[r²SCAN] Nb₄N₅ (I4/m), Na incorporated on the Nb sublattice, Na doping level: 6.25%: lattice constant a = 6.910 Å, lattice constant c = 4.279 Å, mean distance from the doped site to its 6 nearest neighbours = 2.259 Å, change in volume per atom = 0.862 %
[HSE] Ge₂SnCl₈ (C2/m): calculated band gap = 2.7 eV
[r2SCAN+SOC] Ba₂Mg₂ScBi₄ (C2/m), (001) facet, slab thickness = 21.6 Å (remark: doubtful: it includes the strain energy of another functional's geometry): surface energy = 0.5 J/m2
[vdW-DF3-opt2] gamma-MoC (P-6m2), Na incorporated on the Mo sublattice, 1 out of 18: density of states within about 0.4 eV of the Fermi level = 0.326 states/eV per atom
[HSE] Sc3TaNb2C6 (C2/m): calculated band gap = 0.0 eV
[r²SCAN] AlIn₃AsSb₃ (Cm): longitudinal speed of sound in a polycrystal = 4.011 km/s, transverse speed of sound in a polycrystal = 2.237 km/s, elastic Debye temperature = 233.9 K
[r²SCAN] Y₂Au₃Ga₄Al (C222), Hf incorporated on the Y sublattice, 1 out of 6: substitution energy = 2.0 eV
[DFT-LDA] SnSSe (P6₃mc), Cl incorporated on the Se sublattice, Cl doping level: 25%: calculated gap between filled and empty levels = 0.000 eV
[mBEEF] In6Ga2As7Sb (Cm), neutral Sb-on-In antisite (site 3 of 6), 48-atom cell, from the pure elements (remark: doubtful: it includes the strain energy of another functional's geometry): formation energy = 2.0 eV
[r²SCAN] β-CdC₂O₄, P incorporated on the C sublattice, 1 out of 8 (remark: doubtful: two programs disagree under PBEsol): substitution energy = -0.3 eV
[OFR2] FeAs₄ (C2/m) (remark: doubtful: it includes the strain energy of another functional's geometry): formation energy = -0.1 eV/atom
[optB88-vdW] HfSnS3Se (P-1), Br substituting for Se, 1 in 4: substitution energy = -0.3 eV
[GGA-PBEsol] wolframite-type InVO₄ (P2/c), Ni incorporated on the In sublattice, 1 out of 4: net spin moment of the cell = 1 μB, largest spin moment on one atom = 0.726 μB
[MACE-MPA-0 (machine-learned potential)] Sr2PdAg (P4/mmm), K substituting for Sr, 1 in 16: substitution energy = 1.1 eV
[HSE] In₃Ga₅N₈ (Pm), neutral vacant Ga site (site 4 of 5), supercell of 32 atoms (remark: doubtful: the moment doesn't fit the electron count, so bands are partly filled on this k-mesh): calculated widest gap near the Fermi level = 0.225 eV, calculated gap between filled and empty levels = 0.000 eV, net spin moment of the cell = 2 μB, largest spin moment on one atom = 0.581 μB
[GGA-PBEsol] Sc4PdAg3 (P4/mmm), neutral Sc vacancy (8-fold site), 32-atom cell, from the pure elements: formation energy = 2.1 eV
[MS0] La₃Bi₂Te (P-3m1): density of states within about 0.4 eV of the Fermi level = 0.387 states/eV per atom
[GGA-PBEsol] CrPd₃Au (C2/c), (001) facet, slab thickness = 4.5 Å (remark: not the ground state): density of states within about 0.2 eV of the Fermi level = 1.092 states/eV per atom, spin polarisation near the Fermi level = 63.74 %, largest spin moment on one atom = 3.293 μB
[SevenNet-l3i5 (machine-learned potential)] ScZrTaO₆ (P4₂nm): formation energy = -3.2 eV/atom
[HSE12s+SOC] Ca₂YGa₆, (10-10)-oriented film, t_film ≈ 13 Å, surface ∥ parent {11-20}_hex, Cd replacing the outermost Ca: work function = 4.6 eV
[r²SCAN] Sc₄RhGa₃ (P4/mmm), (110) facet, slab thickness = 9.3 Å: mean distance to the nearest neighbour = 2.811 Å, distance between the film's outermost nuclei = 7.232 Å, shortest distance between two atoms = 2.592 Å
[r²SCAN] TiTaIr₂Co₄ (Pmm2), neutral Ir antisite on the Ti site, supercell of 32 atoms: density of states within about 0.4 eV of the Fermi level = 0.886 states/eV per atom
[DFT-LDA] CuPt-ordered In₂PAs (remark: doubtful: it includes the strain energy of another functional's geometry): formation energy = -0.2 eV/atom
[PET-OMat-S (machine-learned potential)] Ru₂Al₃ (I4/mmm), Ni incorporated on the Al sublattice (next to 9 Al and 5 Ru), 1 out of 27: substitution energy = 1.7 eV